First-principles data

ScAl$_{7}$N$_{8}$ [Cm], Ce$_{\mathrm{Sc}}$ center, alloy with ordered site occupancies | r2SCAN with HSE06 band edges (remark: such peaks were too low in GaN; not checked against measurements) | photoluminescence peak energy for radiative recombination of a valence-band hole with the defect in charge state 0: 2.67 eV
tetragonal BTO, Pb$_{\mathrm{Ti}}$ center | r2SCAN with HSE06 band edges (remark: the perfect host is probably unstable at 0 K; such peaks were too low in GaN) | photoluminescence peak energy for radiative recombination of a valence-band hole with the defect in charge state -2: 1.65 eV